* RbBiCl2F2 (P21/m): r²SCAN clamped-ion dielectric permittivity ε(∞) 2.85
* LiNdO6Ti2 (No. 26): r²SCAN clamped-ion dielectric permittivity ε(∞) 5.15, frequency of the lowest-lying optical mode 123 1/cm, top of the phonon spectrum at Γ with the LO–TO correction applied 871 1/cm, highest principal index of refraction 2.31, maximum principal value of the titanium Born effective charge tensor 6.28 e
* KLiZnSe2 (I-4m2): r²SCAN clamped-ion dielectric permittivity ε(∞) 4.65, lowest optical phonon frequency ω_opt(Γ) 77 1/cm, top of the phonon spectrum at Γ with the LO–TO correction applied 399 1/cm
* AgGeLa3Se7 (No. 173): r²SCAN clamped-ion dielectric permittivity ε(∞) 7.88, lowest optical phonon frequency ω_opt(Γ) 34 1/cm, top of the phonon spectrum at Γ with the LO–TO correction applied 304 1/cm
* ordered Na2.75Li0.25PO4 (No. 114): r²SCAN clamped-ion dielectric permittivity ε(∞) 2.30, frequency of the lowest-lying optical mode 71 1/cm, top of the phonon spectrum at Γ with the LO–TO correction applied 1100 1/cm, Pekar factor 1/ε_∞ − 1/ε_0 0.279
* Cl5Li3NbO (No. 10): r²SCAN clamped-ion dielectric permittivity ε(∞) 3.82
* Cl6Cs2GeZn (No. 160): r²SCAN clamped-ion dielectric permittivity ε(∞) 2.68
* N2SrZr (No. 166): r²SCAN clamped-ion dielectric permittivity ε(∞) 9.07, lowest optical phonon frequency ω_opt(Γ) 83 1/cm, top of the phonon spectrum at Γ with the LO–TO correction applied 598 1/cm, mean wavenumber of the polar vibrational modes 95 1/cm
* CaCsO4Ta (No. 148): r²SCAN clamped-ion dielectric permittivity ε(∞) 2.71, lowest optical phonon frequency ω_opt(Γ) 49 1/cm, top of the phonon spectrum at Γ with the LO–TO correction applied 857 1/cm
* BiInLi2S4 (No. 15): r²SCAN clamped-ion dielectric permittivity ε(∞) 8.86, frequency of the lowest-lying optical mode 33 1/cm, top of the phonon spectrum at Γ with the LO–TO correction applied 331 1/cm, mean Born effective charge Z* of indium 4.63 e, highest principal index of refraction 3.11
* O4Sr2Zr (No. 61): r²SCAN clamped-ion dielectric permittivity ε(∞) 3.84, lowest optical phonon frequency ω_opt(Γ) 65 1/cm, top of the phonon spectrum at Γ with the LO–TO correction applied 781 1/cm, mean wavenumber of the polar vibrational modes 139 1/cm
* Cd2Cl5Li (No. 156): r²SCAN clamped-ion dielectric permittivity ε(∞) 3.07
* LuO6SbSr2 (No. 148): r²SCAN clamped-ion dielectric permittivity ε(∞) 3.76, lowest optical phonon frequency ω_opt(Γ) 25 1/cm, top of the phonon spectrum at Γ with the LO–TO correction applied 766 1/cm, mean wavenumber of the polar vibrational modes 116 1/cm
* B5O24P5Pb4 (No. 146): r²SCAN clamped-ion dielectric permittivity ε(∞) 3.10, lowest optical phonon frequency ω_opt(Γ) 29 1/cm, top of the phonon spectrum at Γ with the LO–TO correction applied 1309 1/cm
* Cd2O7V2 (No. 12): r²SCAN clamped-ion dielectric permittivity ε(∞) 4.27, lowest optical phonon frequency ω_opt(Γ) 83 1/cm, top of the phonon spectrum at Γ with the LO–TO correction applied 996 1/cm
* RbSb2Te4Tl (No. 10): r²SCAN clamped-ion dielectric permittivity ε(∞) 17.07
* N2O3Ti3 (No. 63): PBEsol clamped-ion dielectric permittivity ε(∞) 8.66, lowest optical phonon frequency ω_opt(Γ) 128 1/cm, top of the phonon spectrum at Γ with the LO–TO correction applied 817 1/cm, zero-frequency birefringence 2.82, lowest polar phonon frequency 128 1/cm
* AlF4K (No. 63): r²SCAN clamped-ion dielectric permittivity ε(∞) 1.88, lowest optical phonon frequency ω_opt(Γ) 77 1/cm, top of the phonon spectrum at Γ with the LO–TO correction applied 788 1/cm
* LiNO2W (No. 9): r²SCAN clamped-ion dielectric permittivity ε(∞) 6.41
* AgClSb2Se3 (No. 12): r²SCAN clamped-ion dielectric permittivity ε(∞) 11.08
* B2O6RbV (No. 33): r²SCAN clamped-ion dielectric permittivity ε(∞) 3.31, lowest optical phonon frequency ω_opt(Γ) 48 1/cm, top of the phonon spectrum at Γ with the LO–TO correction applied 1511 1/cm
* MgNiO3 (No. 148): r²SCAN clamped-ion dielectric permittivity ε(∞) 7.26, lowest optical phonon frequency ω_opt(Γ) 280 1/cm, top of the phonon spectrum at Γ with the LO–TO correction applied 700 1/cm
* Rb2SnTe4Zr (No. 15): r²SCAN clamped-ion dielectric permittivity ε(∞) 7.34
* AgScSe2 (No. 164): r²SCAN clamped-ion dielectric permittivity ε(∞) 10.47